Computed values

According to transition-state theory on r²SCAN+rVV10, an isolated Cu adatom on Ta(110) whose top layer contains Si at a fraction of 1/4 (remark: not checked against measurements; probably depends on the cell's size; the added element's arrangement is assumed; the prefactor is assumed, and may be tenfold off) has a rate per path of exchange with a surface atom (25 °C) of 170 s⁻¹, a rate per path of exchange with a surface atom (100 °C) of 21000 s⁻¹, a rate per path of exchange with a surface atom (250 °C) of 4.9e+06 s⁻¹ and a rate per path of exchange with a surface atom (400 °C) of 1e+08 s⁻¹.